First-principles data

Within r2SCAN ΔSCF on r2SCAN+rVV10 geometries, a C atom (bonded to O and 2 C) of intact adsorbed acetylacetone (enol) on clean C54 TiSi<sub>2</sub>(001) surface (adsorbed at a surface density of 0.64 × 10¹⁴ per cm²) (remark: its lab check passed, but had no case like this; the thin slab distorts; the surface is metastable, as it has a lower form) is found to have a core-level C 1s binding energy (from the Fermi level, calibrated to one measured line) of 286.22 eV.

Within RPBE ΔSCF on r2SCAN+rVV10 geometries, a C atom (in C14H17Ru; bonded to 3 H and C) of the adsorbed product of the step Ru(EtCp)2 → C14H17Ru* + H* (Ru(EtCp)2 dissociates at a C-H bond of an ethyl's CH3) on adsorbate-free Ir(111) (adsorbed at a surface density of 0.98 × 10¹⁴ per cm²) (remark: its lab check passed, but had no case like this; the product may have lower forms) is found to have a core-level C 1s binding energy (from the Fermi level, calibrated to one measured line) of 284.57 eV.

Within HSE06 ΔSCF on r2SCAN+rVV10 geometries, a C atom (in C6H16NSi; bonded to 2 H, N and C; one of 2 alike) of the adsorbed product of the step O-H* + SiMe3(NEt2) → O-SiMe2(NEt2)* + CH4 on SiO<sub>2</sub> (amorphous, 4.1 surface OH per nm²) (adsorbed at a surface density of 0.69 × 10¹⁴ per cm²) (remark: its lab check passed, but had no case like this; one small patch, and a learned potential made the glass; the surface is metastable, as it has a lower form; the product may have lower forms) is found to have a core-level C 1s binding energy (from the vacuum level of the adsorbate-free surface, calibrated to one measured line) of 291.11 eV.

Within PBEsol ΔSCF on r2SCAN+rVV10 geometries, a C atom (in C6H18HfN3; bonded to 3 H and N; one of 6 alike) of the adsorbed product of the step O-H* + HfCp(NMe2)3 → O-Hf(NMe2)3* + CpH on hydroxylated m-HfO<sub>2</sub>(-111) with terminal and bridging OH coverages of 2.3 and 2.3 nm⁻² (adsorbed at a surface density of 0.76 × 10¹⁴ per cm²) (remark: its lab check passed, but had no case like this; the product may have lower forms) is found to have a core-level C 1s binding energy (from the vacuum level of the adsorbate-free surface, calibrated to one measured line) of 290.70 eV.

A C atom (bonded to 3 H and O; one of 4 alike) of intact adsorbed Hf(OMe)4 on bare Ru(0001) (coverage 0.99 per nm²) was studied in RPBE ΔSCF on r2SCAN+rVV10 geometries (remark: its lab check passed, but had no case like this; the hole is probably overscreened in this small cell; a charge-transfer final state, so the main line may lie higher), where its core-level C 1s binding energy (from the Fermi level, calibrated to one measured line) equals 286.68 eV.

Within PBEsol ΔSCF on r2SCAN+rVV10 geometries, a C atom (in C5O5W; bonded to O and W; one of 3 alike) of the adsorbed product of the step W(CO)6 → W(CO)5* + CO* on adsorbate-free W(110) (adsorbed at a surface density of 0.88 × 10¹⁴ per cm²) (remark: its lab check passed, but had no case like this; the product may have lower forms) is found to have a core-level C 1s binding energy (from the Fermi level, calibrated to one measured line) of 285.98 eV.

Within PBEsol ΔSCF on r2SCAN+rVV10 geometries, a C atom (in C3H9OSi; bonded to 3 H and Si; one of 3 alike) of reacted SiMe3(OMe) (split into C3H9OSi (on Al and Ru) and CH3 (on Al and Ru)) on clean (110)-oriented RuAl surface (adsorbed at a surface density of 1.00 × 10¹⁴ per cm²) (remark: its lab check passed, but had no case like this; other products may be lower; the hole is probably overscreened in this small cell) is found to have a core-level C 1s binding energy (from the Fermi level, calibrated to one measured line) of 284.24 eV.

A C atom (bonded to H, O and 2 C) of intact adsorbed iPrOH on adsorbate-free Cu(111) (adsorbed at a surface density of 1.14 × 10¹⁴ per cm²) was studied in PBEsol ΔSCF on r2SCAN+rVV10 geometries, where its core-level C 1s binding energy (from the Fermi level, calibrated to one measured line) equals 286.36 eV.

A C atom (bonded to O and 2 C; C-O 1.27 Å, C-C 1.39 to 1.54 Å) of intact adsorbed hexafluoroacetylacetone (enol) on amorphous Al2O3 with 7.2 OH per nm² (coverage 0.90 per nm²) was studied in r2SCAN ΔSCF on r2SCAN+rVV10 geometries (remark: its lab check passed, but had no case like this; one small patch, and a learned potential made the glass; the surface is metastable, as it has a lower form; less sure, as electrons probably drifted into a level that the hole pulls down), where its core-level C 1s binding energy (from the vacuum level of the adsorbate-free surface, calibrated to one measured line) equals 293.37 eV.

Within r2SCAN ΔSCF on r2SCAN+rVV10 geometries, a C atom (bonded to 3 H and Al; one of 2 alike) of intact adsorbed AlHMe2 on bare NiAl(110) (coverage 1.08 per nm²) (remark: its lab check passed, but had no case like this; partly dissociated, with a bond stretched by over 18%) is found to have a core-level C 1s binding energy (from the Fermi level, calibrated to one measured line) of 282.92 eV.

A C atom (bonded to 3 H and C; one of 3 alike) of gaseous tris(methylcyclopentadienyl)yttrium (Y(MeCp)3) (isolated, in vacuum) was studied in PBEsol ΔSCF on r2SCAN+rVV10 geometries (remark: its lab check passed, but lacked some of these elements), where its core-level C 1s binding energy (from the vacuum level, calibrated to one measured line) equals 290.56 eV and its core-level C 1s binding-energy shift (relative to C bonded to 4 H in gaseous CH4) equals -0.28 eV.

Within r2SCAN ΔSCF on r2SCAN+rVV10 geometries, a C atom (bonded to 3 H and C; one of 2 alike) of intact adsorbed iPrOH on bare cubic TaN(100), distorted (coverage 0.65 per nm²) (remark: its lab check passed, but had no case like this; the thin slab distorts; the surface is metastable, as it has a lower form; the slab is probably too thin, so it may be 0.4 eV off; the hole is probably overscreened in this small cell) is found to have a core-level C 1s binding energy (from the Fermi level, calibrated to one measured line) of 286.35 eV.

Within HSE06 ΔSCF on r2SCAN+rVV10 geometries, a C atom (in CH3; bonded to 3 H, and to Zn of the surface) of reacted InMe3 (split into C2H6In (on O) and CH3 (on Zn)) on hydroxylated wz-ZnO(0001) (5.6 μ-OH nm⁻²) (adsorbed at a surface density of 0.92 × 10¹⁴ per cm²) (remark: its lab check passed, but had no case like this; the slab has an unscreened polarization field; the slab's own field lowers the top's lines by roughly 0.2 eV against the substrate's; other products may be lower) is found to have a core-level C 1s binding energy (from the vacuum level of the adsorbate-free surface, calibrated to one measured line) of 286.06 eV.

Within PBEsol ΔSCF on r2SCAN+rVV10 geometries, a C atom (bonded to 3 H and N; one of 8 alike) of gaseous tetrakis(dimethylamino)silane (Si(NMe2)4) (isolated, in vacuum) is found to have a core-level C 1s binding energy (from the vacuum level, calibrated to one measured line) of 290.97 eV and a core-level C 1s binding-energy shift (relative to C bonded to 4 H in gaseous CH4) of 0.13 eV.

Within PBEsol ΔSCF on r2SCAN+rVV10 geometries, a C atom (bonded to 2 H, O and C) of intact adsorbed EtOH on adsorbate-free Mo(110) (adsorbed at a surface density of 0.89 × 10¹⁴ per cm²) is found to have a core-level C 1s binding energy (from the Fermi level, calibrated to one measured line) of 286.61 eV.

A C atom (in C2H5; bonded to 3 H and C) of reacted AlEt3 (split into C4H10Al (on Ni) and C2H5 (on Si)) on bare, unpassivated NiSi(010) (space group No. 62, Pnma setting, b shortest) (adsorbed at a surface density of 0.89 × 10¹⁴ per cm²) was studied in PBEsol ΔSCF on r2SCAN+rVV10 geometries (remark: its lab check passed, but had no case like this; the thin slab distorts; the surface is metastable, as it has a lower form; other products may be lower), where its core-level C 1s binding energy (from the Fermi level, calibrated to one measured line) equals 284.40 eV.

A C atom (bonded to H, O and C, and to N of the surface) of intact adsorbed butanal on amorphous Si<sub>3</sub>N<sub>4</sub> with areal densities of 4.3 × 10¹⁴ NH<sub>2</sub>/cm² and 4.3 × 10¹⁴ NH/cm² (adsorbed at a surface density of 0.86 × 10¹⁴ per cm²) was studied in HSE06 ΔSCF on r2SCAN+rVV10 geometries (remark: its lab check passed, but had no case like this; one small patch, and a learned potential made the glass; the surface is metastable, as it has a lower form; at best metastable, as a reacted form is lower), where its core-level C 1s binding energy (from the vacuum level of the adsorbate-free surface, calibrated to one measured line) equals 291.25 eV.

Within r2SCAN ΔSCF on r2SCAN+rVV10 geometries, a C atom (bonded to 4 C) of gaseous neopentane (isolated, in vacuum) is found to have a core-level C 1s binding energy (from the vacuum level, calibrated to one measured line) of 290.69 eV, a core-level C 1s binding-energy shift (relative to C bonded to 4 H in gaseous CH4) of -0.15 eV, an initial-state part of the C 1s shift (relative to C bonded to 4 H in gaseous CH4) of 0.89 eV and a final-state (screening) part of the C 1s shift (relative to C bonded to 4 H in gaseous CH4) of -1.04 eV.

Within HSE06 ΔSCF on r2SCAN+rVV10 geometries, a C atom (bonded to 2 H and 2 C) of gaseous (3-dimethylaminopropyl)dimethylindium (InMe2(dmp)) (isolated, in vacuum) (remark: its lab check passed, but lacked some of these elements) is found to have a core-level C 1s binding energy (from the vacuum level, calibrated to one measured line) of 290.38 eV and a core-level C 1s binding-energy shift (relative to C bonded to 4 H in gaseous CH4) of -0.46 eV.

Within r2SCAN ΔSCF on r2SCAN+rVV10 geometries, a C atom (in C5H7O2; bonded to H and 2 C) of reacted acetylacetone (enol) (split into C5H7O2 (on Mg) and H (on O)) on clean (100)-oriented MgO surface (adsorbed at a surface density of 0.71 × 10¹⁴ per cm²) (remark: other products may be lower) is found to have a core-level C 1s binding energy (from the vacuum level of the adsorbate-free surface, calibrated to one measured line) of 288.36 eV.

Within PBEsol ΔSCF on r2SCAN+rVV10 geometries, a C atom (in C4H10AlO; bonded to 3 H and C; one of 2 alike) of the adsorbed product of the step N-H* + AlMe2(OiPr) → N-AlMe(OiPr)* + CH4 on NH<sub>2</sub>/H-terminated AlN(10-10) (one NH<sub>2</sub> on each top-layer Al, one H on each top-layer N) (adsorbed at a surface density of 1.08 × 10¹⁴ per cm²) (remark: its lab check passed, but had no case like this; the product may have lower forms) is found to have a core-level C 1s binding energy (from the vacuum level of the adsorbate-free surface, calibrated to one measured line) of 289.21 eV.

A C atom (bonded to 3 H and 2 Al; one of 2 alike) of gaseous trimethylaluminium dimer (Al2Me6) (isolated, in vacuum) was studied in PBEsol ΔSCF on r2SCAN+rVV10 geometries (remark: its lab check passed, but lacked some of these elements), where its core-level C 1s binding energy (from the vacuum level, calibrated to one measured line) equals 290.21 eV and its core-level C 1s binding-energy shift (relative to C bonded to 4 H in gaseous CH4) equals -0.63 eV.

A C atom (bonded to 2 H, N and C; one of 2 alike) of gaseous bis(1-dimethylamino-2-methyl-2-propoxo)tin (Sn(dmamp)2) (isolated molecule) was studied in HSE06 ΔSCF on r2SCAN+rVV10 geometries, where its core-level C 1s binding energy (from the vacuum level, calibrated to one measured line) equals 290.75 eV and its core-level C 1s binding-energy shift (relative to C bonded to 4 H in gaseous CH4) equals -0.09 eV.

Within r2SCAN ΔSCF on r2SCAN+rVV10 geometries, a C atom (in C2H3O; bonded to 3 H and C) of reacted acetic acid (split into C2H3O (on Ta) and OH (on Ta)) on adsorbate-free Ta(110) (adsorbed at a surface density of 0.81 × 10¹⁴ per cm²) (remark: other products may be lower) is found to have a core-level C 1s binding energy (from the Fermi level, calibrated to one measured line) of 284.75 eV.